First-principles data

At the PET-OMat-S (machine-learned potential) level, ScMnPd6 in P4/mmm shows an incompressibility of 137 GPa.
At the HSE06 level, orthorhombic Mn<sub>2</sub>PtAl<sub>3</sub> in #47 (parallel spins) shows a N(E) within ~0.4 eV of E<sub>F</sub> of 0.283 states/eV per atom, an electron spin polarization in an energy window around E<sub>F</sub> of -23.90 % and a largest atomic spin magnetic moment of 3.325 μ_B.
According to PBEsol, orthorhombic Ta<sub>3</sub>N<sub>5</sub> in #63 (+0.5% biaxial strain parallel to (100)) has a harmonic mean of the directional hole effective masses of 0.523 m_0, a ΔE vs. the undeformed cell of 0.644 meV atom⁻¹ and a direction-averaged in-plane stress σ<sub>ip</sub> (positive for tension) of 1.757 GPa.
At the PET-OMat-S (machine-learned potential) level, hexagonal Hf<sub>3</sub>Zr<sub>3</sub>GeSi<sub>2</sub> in #189 (+1% biaxial strain parallel to (11-20)) shows an atomic volume of 20 A^3/atom.
At the PET-OMat-S (machine-learned potential) level, rhombohedral ordered Na<sub>0.5</sub>Li<sub>0.5</sub>CaI<sub>3</sub> in #146 shows a softest optical mode frequency at q = 0 (negative if unstable) of 36.56 cm^-1.
At the PET-OMat-S (machine-learned potential) level, monoclinic Ca<sub>3</sub>Hg<sub>2</sub>As<sub>4</sub> in #12 shows a softest optical mode frequency at q = 0 (negative if unstable) of 40.92 cm^-1.
At the r2SCANh level, trigonal In<sub>2</sub>AlP<sub>2</sub>As in #156 (-1.6% biaxial strain parallel to (0001)) shows a computed E<sub>g</sub>^dir of 1.565 eV.
In the lab, RuSi (phase not stated) shows a formation enthalpy of -67 kJ/mol (298 K). According to HSE06, cubic RuSi in #225 (remark: doubtful: it includes the strain energy of another functional's geometry) has a formation energy of -0.1 eV atom⁻¹.
According to PBEsol, Hg4SSe3 in Pmm2 has a formation energy of -0.2 eV atom⁻¹.
According to HISS, cubic Au<sub>2</sub>CoSn in #216 has a computed E<sub>gap</sub> of 0.0 eV.
At the r2SCAN level, monoclinic CaLaAgSe<sub>3</sub> in #11 shows an average distance from the Ca site to its 10 nearest neighbors of 3.313 angstrom.
At the r2SCAN level, tetragonal PtFe<sub>6</sub>Ni<sub>7</sub> in #123 shows a N(E) within ~0.4 eV of E<sub>F</sub> of 0.739 states/eV per atom, an electron spin polarization in an energy window around E<sub>F</sub> of -57.17 % and a largest atomic spin magnetic moment of 2.974 μ_B.
At the r2SCAN level, tetragonal WGa in #141 shows a theoretical density of 13.85 g/cm³, a ⟨d<sub>NN</sub>⟩ of 2.493 angstrom, a lattice parameter a of 3.568 angstrom, a c of 19.10 angstrom and an average distance from the Ga site to its 2 nearest neighbors of 2.420 angstrom.
According to r2SCAN, monoclinic HfV<sub>2</sub>NiSi<sub>4</sub> in #6 has an atomic volume of 14 A^3/atom.
According to HSE06, tetragonal Mn<sub>3</sub>CoFe<sub>6</sub>Ni<sub>6</sub> in #107 (-1.5% strain applied along the [001] axis) has a magnetic moment per atom of 2.2 μB/atom.
According to r2SCAN, orthorhombic Cu<sub>4</sub>In<sub>3</sub>Sb in #65 has an atomic volume of 19 A^3/atom.